SCAN predicts that ordered Ta₀.₅Nb₀.₅VO₅ [Amm2, #38] (remark: doubtful: it includes the strain energy of another functional's geometry) has an energy of mixing from Ta3NbO10 and V3NbO10 in the Amm2 structure of 10.95 meV/atom.